Simulation summary

Crystal; Case; Theory; Remark; Log10 of the surface mass-transport diffusivity δD in cm³/s at 100 °C (across [-110], stoichiometric crystal); Log10 of the surface mass-transport diffusivity δD in cm³/s at 300 °C (across [-110], stoichiometric crystal); Log10 of the surface mass-transport diffusivity δD in cm³/s at 400 °C (across [-110], stoichiometric crystal)
single Si vacancy on WSi2(110) (C11b structure, Si/W termination); ideal bulk termination; RPBE + transition-state theory with r2SCAN vibrations; "the same calculation in r2SCAN missed its lab check on pure metals' adatoms; this ideal face wouldn't be stable in equilibrium; may not be converged with the cell's size"; -34.2; -25.7; -23.4